- orthorhombic ordered Si₀.₅Ge₀.₅ (Pmma): DFT (r2SCAN) formation energy per atom 0.0 eV per atom
- cubic aluminum arsenide: DFT-PBEsol formation energy per atom -0.4 eV per atom [measured: formation enthalpy = -116.32 kJ/mol (298.15 K)]
- tetragonal AgAl₃PtRh (P4mm): DFT (r2SCAN) formation energy per atom -0.7 eV per atom
- hexagonal S₂SbTa (P6̄m2): DFT-PBE formation energy per atom -0.8 eV per atom
- AsCNb₂ MAX phase (P6₃/mmc): MACE-MPA-0 (machine-learned potential) formation energy per atom -0.6 eV per atom
- cubic C₆Y (Pm3̄m): DFT (r2SCAN) formation energy per atom 2.1 eV per atom
- CuAu-ordered GaAlN2 (P-4m2): DFT-PBE formation energy per atom -0.9 eV per atom
- tetragonal As₂CaPd₂ (I4/mmm): vdW-DF formation energy per atom -0.7 eV per atom